Computed values

| Formula | System | Theory | Remark | ¹⁷O quadrupole coupling constant (C_Q) [MHz] | EFG asymmetry parameter η |
|---|---|---|---|---|---|
| amorphous InGaZnO4 (cooled at 3 K/ps) | O atom (bonded to 1 Ga and 2 Zn; to 1 In, 1 Ga and 2 Zn without the defect; 2.64 Å from the defect) at interstitial H (charge -1; as a hydroxyl; nearest metals Zn at 2.3 Å, Zn at 2.5 Å, In at 2.6 Å, In at 2.6 Å and Ga at 3.0 Å) | DFT (r2SCAN) | such values missed their lab check; a learned potential made the glass; it may ionize in a larger cell; metals trap two of the electrons, and in HSE06 such forms are almost never as stable as charge +1 | -3.68 | 0.74 |